a single Pd adatom at an A step (with a square microfacet) of Co(0001) | transition-state theory on RPBE (remark: the same calculation in r2SCAN+rVV10 missed its lab check on barriers; only a scale, as the barrier is under 3 kT) | rate constant k(250 °C) per path for terrace hops 1.3e+11 s⁻¹ | rate constant k(400 °C) per path for terrace hops 2.3e+11 s⁻¹
HfCp(NH)Cl3 adsorbed on Hf/N-terminated HfN(100) | rev-vdW-DF2 | net atoms-in-molecules (AIM) charge of the adsorbate -1.42 e | ΔΦ upon adsorption (1 adsorbate per 1.54 nm²) 0.18 eV | highest harmonic vibrational frequency of the adsorbate 3420 cm-1
a-In-Zn-O (cation ratio In:Zn = 1:2), O atom (bonded to 2 In and 2 Zn; 3.42 Å from the defect) at an O vacancy with one H 2.5 Å away (charge -1; as H on metal; the missing O was bonded to 1 In and 3 Zn; the metals nearest to the vacant site are In at 1.6 Å, Zn at 1.8 Å, Zn at 1.8 Å, Zn at 2.1 Å and In at 3.4 Å) | r2SCAN (remark: not checked against measurements; a learned potential made the glass; it may ionize in a larger cell; metals trap two of the electrons, and in HSE06 such forms are almost never as stable as charge +1; without the cell's charged background, about 0.2 eV higher per unit of positive charge; with the core hole its sign may differ) | O 1s binding energy shift in the initial-state approximation, relative to the O mean in the pristine film -0.06 eV | defect-induced initial-state shift in the O 1s binding energy of the same atom 0.02 eV
the reaction ZrBr4* + AlI3* → AlBrI3* + ZrBr3* on Al-terminated D023-ZrAl3(110) | rev-vdW-DF2 (remark: further bonds break past the saddle) | d(Zr–Br) at the transition state for the bond being cleaved 4.71 angstrom | length of the forming Br-Al bond in the transition state 2.87 angstrom | transition-state imaginary-mode wavenumber with immobile slab atoms, sign dropped 51 cm-1 | Q_ads^TS (Bader, net) -2.42 e | ZPE correction to the forward barrier -0.02 eV
gaseous S(OtBu)2, name: bis(tert-butoxo)sulfur | ωB97M-V without VV10//ωB97X-D3(BJ) | μ 1.07 D
Ni2Si (dinickel silicide) (Pnma), freestanding nanowire (growth direction [010], diameter 0.81 nm), 18-atom Ni12Si6 repeat unit, axial transport at 300 K | PBEsol on rescaled r2SCAN geometries (remark: not checked against measurements; partly reconstructed from the ideal cut) | ballistic conductance at E − EF = -0.2 eV 4.80 G₀ | ballistic conductance at E − EF = -0.1 eV 4.37 G₀ | ballistic conductance at E − EF = +0.1 eV 4.55 G₀ | ballistic conductance at E − EF = +0.2 eV 4.16 G₀
zinc-blende ZnS (F-43m), interstitial O, in the growth that favours it most, with chemical potentials relative to the elements of -1.85 eV for O | r2SCAN with HSE06 band edges (remark: a lower state may be missing; not checked against measurements) | energy of formation for net charge +1 with the electron chemical potential at the VBM 1.67 eV | energy of formation for net charge 0 with the electron chemical potential at the VBM 2.17 eV | energy of formation for net charge -1 with the electron chemical potential at the VBM 5.05 eV | energy of formation for net charge -2 with the electron chemical potential at the VBM 6.64 eV | defect formation energy E^f for a mid-gap Fermi level 2.17 eV
amorphous Ga-Zn oxide (Ga:Zn = 1:2), Zn atom (bonded to 3 O; to 4 O without the defect; 2.36 Å from the defect) at an O vacancy holding two H (charge +2; as one H on metal and a hydroxyl; the missing O was bonded to 4 Zn; nearest metals Zn at 1.8 Å, Zn at 1.9 Å, Zn at 2.1 Å, Zn at 2.4 Å and Zn at 3.4 Å) | HSE06 on r2SCAN geometries (remark: such values missed their lab check; a learned potential made the glass) | ⁶⁷Zn quadrupole coupling constant (C_Q) 47.1 MHz
Ti adatom on Mg(0001) | transition-state theory on RPBE with r2SCAN+rVV10's prefactor (remark: the same calculation in r2SCAN+rVV10 missed its lab check on barriers; only a scale, as the barrier is under 3 kT) | site-to-site jump frequency per path along the easiest direction at 25 °C 3.4e+11 s⁻¹ | site-to-site jump frequency per path along the easiest direction at 100 °C 4.9e+11 s⁻¹ | site-to-site jump frequency per path along the easiest direction at 250 °C 7.4e+11 s⁻¹ | site-to-site jump frequency per path along the easiest direction at 400 °C 9.3e+11 s⁻¹
(0001)-oriented wurtzite Al0.67Sc0.33N between short-circuited titanium-terminated TiN(111) electrodes, 8 cation planes thick, ordered alloy with zigzag chains of the rarer cation, rock-salt TiN strained to fit the film, single domain, with Si in place of all the outermost cations at its top interface, polarized toward the top interface | PBEsol on r2SCAN+rVV10 geometries (remark: not checked against measurements; the electrode is strained by up to 5.6%) | ΔΦBn (top interface, vs. stoichiometric interface) 0.08 eV
GaN (gallium nitride), mercury replacing gallium, charge 0, spin 1/2, about Cs symmetry, nucleus: Ga with 4 N at 1.94 to 1.95 Å, 3.51 Å from the atom with the most spin | PBEsol on HSE06 geometries (remark: the isotropic part lacks core polarization) | isotropic hf interaction constant a of ⁶⁹Ga -13.0 MHz | ⁶⁹Ga anisotropic hyperfine parameter b (A∥ = a + 2b) 0.48 MHz
the gas-phase protolysis Ga(CH3)F2 + HF → GaF3 + CH4 | CCSD(T)//ωB97X-D3(BJ) (remark: the same calculation in ωB97M-V missed its lab check on activation energies; its basis overbinds saddles with such heavy atoms, so the barrier is probably too low) | activation enthalpy at 298 K relative to the separated reactants on the singlet surface 53.4 kJ mol⁻¹
isolated Ag adatom on the bare TiC(100) surface | RPBE (remark: the same calculation in r2SCAN+rVV10 missed its lab check on metal adatoms) | energy of adsorption from the free atom (negative for stable adsorption) -1.048 eV
aqueous cleavage of the Zn-O bond of Zn(OH)(H2O)2-OGa(OH)2(H2O) (a cluster model of an oxide of In, Ga, Zn or Sn, such as IGZO or ITO) by HF with H3O⁺, 3 extra explicit H2O, [etchant] = 1 M (pre-associated), not the lowest path found, metal first coordinates the incoming group | r2SCAN-D4/SMD//B3LYP-D4 (remark: this method missed its lab check; the metal has fewer neighbors than in many solids, so may react far more easily than its film; the metal may hold too few waters; ωB97M-V's barriers on metals are below measured ones; forms with a further bridge, which can be much lower, were left out) | Gibbs free energy barrier at 25 °C (largest rise from the reactants or any preceding minimum) 33.3 kJ mol⁻¹
bare (111)-oriented palladium surface, surface Pd atom (bonded to 9 Pd, and to C of the adsorbate; 0.2 Å above the adsorbate-free surface's top heavy atom) beside intact adsorbed pyridine, θ = 0.95 nm⁻² | RPBE ΔSCF on r2SCAN+rVV10 geometries (remark: its lab check passed, but had no case like this) | Pd 3d5/2 core-level binding energy relative to EF (calibrated against one experimental peak) 335.36 eV | Pd 3d5/2 BE shift from the substrate signal 0.28 eV
bare (110)-oriented molybdenum surface, surface Mo atom (bonded to 10 Mo, and to O of the adsorbate; 0.1 Å above the adsorbate-free surface's top heavy atom) beside intact adsorbed COS, θ = 0.89 nm⁻² | PBEsol ΔSCF on r2SCAN+rVV10 geometries (remark: its lab check passed, but had no case like this; partly dissociated, with a bond stretched by over 18%; at best metastable, as a reacted form is lower) | Mo 3d5/2 core-level binding energy relative to EF (calibrated against one experimental peak) 227.86 eV | Mo 3d5/2 BE shift from the substrate signal -0.04 eV